Task: estimate the SCAN result for TiZr₃O [Pm3̄m, no. 221].
Answer: cell volume per atom 17.9 Å³/atom

Task: estimate the rev-vdW-DF2 result for Pt₃SSe₃Te₂ [Cm, no. 8] (ε_biax = +1% in the (001) plane).
Answer: DOS within ~0.2 eV of E_F 0.311 states/eV per atom, energy relative to the unstrained structure 2.198 meV atom⁻¹ and average in-plane stress (σ_xx + σ_yy)/2 (tensile > 0) 1.516 GPa